DFT results

With r2SCAN, we obtain for substitutional Ti on the Sc sublattice at the Σ3 (112)/[11̄0] STGB in L1_2 Al₃Sc (1 solute atom per 1.64 nm²) (remark: not checked against measurements) a minimum segregation energy over all sites, relative to a substitutional site in bulk Al₃Sc (negative if bound) of -0.45 eV.